Calculated properties

When a neutral Ca vacancy in Ca2Cu7Al3 (space group P2/m) (24-atom cell, from the pure elements) is calculated with r²SCAN, the formation energy is 3.07 eV.
We ran HSE on a neutral Ta vacancy (site 3 of 4) in Ta2NbCN2 (space group Cm) (36-atom cell) and found that its density of states within about 0.4 eV of the Fermi level is 0.327 states/eV per atom.
We ran r2SCAN+D3(BJ) on Ga4NPAs2 (space group I-42m) and found that its volume is 18.5 Å³ per atom.
We ran AK13 on Ta2VO6 (space group C2/m) (remark: doubtful) and found that its electron effective mass is 1.44 electron masses.
We ran r²SCAN on beryllium incorporated on the zinc sublattice (Be$_{\mathrm{Zn}}$) in orthorhombic ZnGeN$_{2}$ (space group Pna2$_{1}$) (1 in every 8 substituted) (remark: doubtful: it includes the strain energy of another functional's geometry) and found that its substitution energy is -1.25 eV.
When a (100) slab of Ti$_{2}$RhSi$_{2}$ (space group P4/mbm) (thickness t = 6.1 Å) is calculated with HSE, the work function is 4.15 eV.
We ran BEEF-vdW on a (110) slab of Ti$_{2}$Co (space group I4/mmm) (thickness t = 10.4 Å) (remark: doubtful: it includes the strain energy of another functional's geometry) and found that its surface energy is 2.07 J/m².
When a (10$\bar{1}$1) slab of TaCo$_{6}$Si$_{6}$ (space group P6/mmm) (thickness t = 3.6 Å) is calculated with HISS (remark: doubtful: it includes the strain energy of another functional's geometry), the surface energy is 2.50 J/m².